crystal  space group  case  theory  remark  e²qQ/h for ¹⁷O [MHz]
HfO2  Pca21, no. 29  pair made of a titanium atom occupying a hafnium lattice site and a silicon atom occupying a hafnium lattice site, charge -3, spin 3/2, about C1 symmetry, nucleus: O with 1 Si at 1.70 Å and 2 Hf at 2.09 to 2.23 Å, 3.18 Å from the atom with the most spin  r2SCAN on HSE06 geometries  a state with opposed spins is lower; the ground state is unsure; the electron may be partly the host's own; the sign means little, as η is near 1  3.44